Simulation summary

## SiO2(101) (α-cristobalite, 4.9 single silanols/nm²), band of the antisymmetric C-H stretch of CH3 bonded to N (the 3rd highest in wavenumber of 3 such; one mode per cell) at the reacting site after the step Hf-O-H* + SiH(NMe2)3 → Hf-O-SiH(NMe2)2* + HNMe2 (earlier: HfCl4 binds at O-H and loses Cl as HCl, then H2O replaces the grafted group's Cl with OH, releasing HCl (three times)), A_cell = 1.6 nm²
rev-vdW-DF2 results
remark: the product may have lower forms
average length of the stretching bonds: 1.107 Å

## α-Al2O3, substitutional La on the Al site neighboring an O self-interstitial, Q = +2, S = 1, ~C1
PBEsol on HSE06 geometries results
total net spin on aluminum atoms: 0.01 electrons
total net spin on lanthanum atoms: 0.03 electrons
total net spin on oxygen atoms: 1.96 electrons